## ZnPd4Ba2Sb3 (space group P-4m2)
r²SCAN results
hyperbolic spectral bandwidth Δ(ħω): 0.00 eV
average imaginary part of the interband relative permittivity (800–2500 nm): 24

## Al2ZrSc (space group Cmmm)
r²SCAN results
hyperbolic spectral bandwidth Δ(ħω): 0.00 eV
average imaginary part of the interband relative permittivity (800–2500 nm): 32

## Pt4Si (space group I4/m)
r²SCAN results
hyperbolic spectral bandwidth Δ(ħω): 0.00 eV
average imaginary part of the interband relative permittivity (800–2500 nm): 37

## Al3AgCu4La2 (space group P-4m2)
r²SCAN results
hyperbolic spectral bandwidth Δ(ħω): 0.00 eV
average imaginary part of the interband relative permittivity (800–2500 nm): 39

## Ba2Zn4In3Al (space group P-4m2)
r²SCAN results
hyperbolic spectral bandwidth Δ(ħω): 0.00 eV
average imaginary part of the interband relative permittivity (800–2500 nm): 22

## Ni3La2As (space group Fmmm)
r²SCAN results
hyperbolic spectral bandwidth Δ(ħω): 0.00 eV
average imaginary part of the interband relative permittivity (800–2500 nm): 42

## Mg2Cu6As5 (space group I4/mmm)
r²SCAN results
hyperbolic spectral bandwidth Δ(ħω): 0.00 eV
average imaginary part of the interband relative permittivity (800–2500 nm): 39

## Bi2In5Ca (space group Pbam)
r2SCAN+rVV10 results
hyperbolic spectral bandwidth Δ(ħω): 0.00 eV
average imaginary part of the interband relative permittivity (800–2500 nm): 84